{"compound": "TiFe2O5", "space_group": "Cmcm, orthorhombic", "system": "(001) facet, 10.1 Å film", "method": "DFT (PBE)", "remark": "not the ground state", "maximum local spin moment [μ_B]": 3.583}
{"compound": "AlInO3", "space_group": "R3c, rhombohedral", "method": "AM05", "me* [mₑ]": 0.28}
{"compound": "CdPbSe2", "space_group": "Pmn21, orthorhombic", "system": "(100) facet, 4.0 Å film", "method": "DFT (PBE)", "conduction band minimum below the vacuum level [eV]": 4.1}
{"compound": "Ti2NbN3", "space_group": "I4/mmm", "system": "(001) surface, 6.5 Å film", "method": "revPBE", "remark": "doubtful: it includes the strain energy of another functional's geometry", "γ_surf [J/m^2]": 1.1}
{"compound": "Ag", "system": "(10-10)-oriented film, about 7 Å thick, with Au for the outermost Ag", "method": "DFT (PBEsol)", "WF [eV]": 4.7}
{"compound": "NaCsCl2", "space_group": "R-3m, rhombohedral", "system": "(11-20) facet, 6.7 Å film", "method": "HSE06@PBE", "computed band-gap energy [eV]": 5.2}
{"compound": "InGaNSb", "space_group": "P3m1", "system": "(11-20) surface, 5.8 Å film", "method": "DFT (PBEsol)", "average distance from each atom to its closest neighbor [angstrom]": 2.129, "geometric slab thickness excluding atomic radii [angstrom]": 4.907, "minimum nearest-neighbour distance [angstrom]": 1.849}
{"compound": "GaCuSTe", "space_group": "R3m, rhombohedral", "system": "(11-20) facet, 6.0 Å film", "method": "AM05", "remark": "doubtful: it includes the strain energy of another functional's geometry", "γ_surf [J/m^2]": 0.3}
{"compound": "TiHfSi2", "space_group": "Pmn21, orthorhombic", "system": "(100) facet, 7.4 Å film", "method": "DFT (PBE)", "average DOS within approximately ±0.2 eV of the Fermi level [states/eV per atom]": 0.588}
{"compound": "Zn2ZrNb", "space_group": "Cmm2, orthorhombic", "method": "DFT (PBE)", "volume [Å^3/atom]": 17}
{"compound": "fcc Cu", "expt.": "shear modulus 45.5 GPa (polycrystal, 291 K, worked, oscillation method), Young's modulus 124 GPa (wire), C11 168.4 GPa (fcc), C12 121 GPa (fcc, single crystal), C44 75 GPa (single crystal, 300 K)", "method": "DFT (r2SCAN)", "average DOS within approximately ±0.4 eV of the Fermi level [states/eV per atom]": 0.306, "Hill shear modulus [GPa]": 57.86, "Young's modulus E in the Hill approximation [GPa]": 155.2, "elastic stiffness constant C11 [GPa]": 201.7, "elastic stiffness constant C12 [GPa]": 143.7, "elastic stiffness constant C44 [GPa]": 91.58}
{"compound": "CdPbS2", "space_group": "R-3m, rhombohedral", "system": "(10-10) facet, 4.6 Å film", "method": "DFT (PBEsol)", "ionization potential (IP) [eV]": 5.2}